Calculated properties

Task: estimate the LAK on r2SCAN geometries result for an O atom (bonded to 2 In and 1 Ga at 1.85 to 2.18 Å) in low-density amorphous structure of InGaZnO4 at 4.75 grams per cubic centimetre (pristine structure from quench run 3) (remark: such values missed their lab check; a learned potential made the glass).
Answer: ¹⁷O quadrupole coupling C_Q (eQV_zz/h) 5.23 MHz

Task: estimate the r²SCAN result for an O atom (bonded to 2 In and 1 Zn; 1.75 Å from the defect) at interstitial H (charge +1; as a hydroxyl; nearest metals Zn at 2.2 Å, In at 2.5 Å, In at 2.6 Å, In at 2.7 Å and In at 2.9 Å) in amorphous In-Ga-Zn oxide (In:Ga:Zn = 10:1:1) (remark: such values missed their lab check; a learned potential made the glass).
Answer: ¹⁷O quadrupole coupling C_Q (eQV_zz/h) 4.87 MHz and EFG asymmetry parameter η 0.49

Task: estimate the LAK on r2SCAN geometries result for an O atom (bonded to 2 In, 1 Ga and 1 Zn; 2.71 Å from the defect) at interstitial H (charge -1; as H on metal; nearest metals In at 2.0 Å, In at 2.0 Å, In at 2.3 Å, Zn at 3.0 Å and Zn at 3.0 Å) in a-InGaZnO (In:Ga:Zn = 4:2:3) (remark: such values missed their lab check; a learned potential made the glass; usually not the lowest form at this charge; includes a lasting rearrangement of the glass).
Answer: ¹⁷O quadrupole coupling C_Q (eQV_zz/h) 3.52 MHz

Task: estimate the HSE06 on r2SCAN geometries result for an O atom (bonded to 2 In and 1 Ga at 1.85 to 2.16 Å) in indium gallium oxide (amorphous, 1 In per 1 Ga) (pristine structure from quench run 3) (remark: such values missed their lab check; a learned potential made the glass).
Answer: ¹⁷O quadrupole coupling C_Q (eQV_zz/h) 4.12 MHz

Task: estimate the LAK on r2SCAN geometries result for an O atom (neighbours Zn at 1.96 Å (which has 4 O), Zn at 1.98 Å (4 O), In at 2.25 Å (5 O), In at 2.29 Å (6 O); 2.46 Å from the defect) at interstitial H (charge -1; as H on metal; nearest metals Zn at 1.6 Å, In at 2.1 Å, Ga at 2.7 Å, Zn at 2.8 Å and In at 3.2 Å) in a-InGaZnO (In:Ga:Zn = 2:1:1) (remark: such values missed their lab check; a learned potential made the glass; usually not the lowest form at this charge).
Answer: ¹⁷O quadrupole coupling C_Q (eQV_zz/h) 4.48 MHz and EFG asymmetry parameter η 0.80